Calculated properties

Formula & Space group & Case & Functional & Remark & Result \\
\hline
copper silicide (Cu3Si) & - & (0001)-cut slab, about 8 Å thick, with silver in place of the outermost copper & r²SCAN & - & workfunction 4.62 eV \\
Na2TeI6 & R-3 & - & rVV10 & - & c33 23.44 GPa; c44 8.31 GPa; maximum zone-centre vibrational frequency of the computational cell 161.9 cm-1; Poisson's ratio (Voigt–Reuss–Hill average) 0.296 \\
VZr2S4Te2 & Cm & two-dimensional crystal, 1 ML & r²SCAN+D3(BJ) & - & DOS near EF (about ±0.2 eV) 0.310 states/eV per atom; spin polarization near the Fermi level 64.85 %; highest spin magnetic moment among all atomic sites 1.510 Bohr magnetons \\
ordered chalcopyrite SnZnP2 & - & Pt-on-Sn substitution, 1 of 10 replaced & PBEsol & - & substitution energy 0.95 eV \\
rubidium silver chloride (Rb2AgCl7) & C2/m & - & r²SCAN+D3(BJ)-ATM & - & E_f -1.19 eV/atom \\
ordered Mg0.8Zn0.2Ag & - & (110)-cut slab, about 9 Å thick, with cadmium in place of the outermost magnesium & HSE06 & doubtful & DOS near EF (about ±0.2 eV) 0.242 states/eV per atom \\
Sc12FeAl3 intermetallic & P4/mmm & Mn-on-Sc substitution (site 2 of 5), 1 of 24 replaced & MACE-MPA-0 (machine-learned potential) & - & substitution energy 0.38 eV \\
barium copper antimonide (Ba3Cu4Sb4) & P-1 & Au-on-Cu substitution (3-fold site), 1 of 12 replaced & PET-OMat-S (machine-learned potential) & - & substitution energy -0.66 eV \\
Fe5Pt3 intermetallic & Cmmm & neutral vacancy on the Fe sublattice (site 3 of 3), Pt-rich environment, 32 atoms per supercell & r²SCAN & - & formation energy 1.13 eV \\
calcium gallium oxide (Ca2Ga2O5) & Ima2 & - & r²SCAN & - & length of lattice vector a 14.58 angstrom; unit-cell parameter b 5.571 angstrom; c 5.351 angstrom \\
In6P2AsSb3 & Pmm2 & Cd-on-In substitution (site 6 of 6), 1 of 12 replaced & r²SCAN+rVV10 & - & substitution energy 0.65 eV \\
chromium nitride (Cr8N) & P4_2/mnm & (1 0 0) surface, 12.4 Å thick layer & HSE06 & - & calculated E_gap 0.00 eV \\
CsCl-type RuV & - & Mo-on-Ru substitution, 1 of 16 replaced & SevenNet-0 (machine-learned potential) & - & substitution energy -0.31 eV \\
magnesium nickel phosphide (MgNi2P2) & I4/mmm & (1 0 0) surface, 9.6 Å thick layer & MACE-MPA-0 (machine-learned potential) & - & E_surf 0.87 J/m2 \\
CsClF2 & C2/m & - & r²SCAN & - & effective mass of electrons 1.58 m0 \\
magnesium vanadium phosphide (MgV6P4) & P-6m2 & C-on-P substitution (6-fold site), 1 of 12 replaced & r²SCAN & - & length of lattice vector a 7.168 angstrom; c 3.263 angstrom; mean dopant–neighbour distance over the 6 closest atoms 2.248 angstrom; change in cell volume per atom -1.893 % \\